First-principles data

* clean (101̄0) surface of wurtzite ZnO, surface Zn atom (bonded to 3 O, and to Cl of the adsorbate; 0.1 Å below the adsorbate-free surface's top heavy atom) beside the adsorbed product of the step TiCl3* → TiCl2* + Cl* (earlier: TiCl4 dissociates at its bond to Cl), coverage 0.75 per nm²: PBEsol ΔSCF on r²SCAN+rVV10 geometries (remark: its lab check passed, but had no case like this; its calibration, in a metal, may not carry over; the product may have lower forms) Zn 2p3/2 binding energy (referenced to the vacuum level of the adsorbate-free surface, calibrated to one measured line) 1026.94 eV